1. MgO (Fm-3m), vacancy of O next to a vacancy of O, charge +1, spin 1/2, about D2h symmetry, nucleus: Mg with 5 O at 2.05 to 2.10 Å, 3.09 Å from the atom with the most spin, mean of 4 alike: PBEsol on HSE06 geometries magnesium-25 quadrupole coupling constant eQV_zz/h 4.40 MHz, integrated spin magnetization in the atom's Voronoi volume 0.070 electrons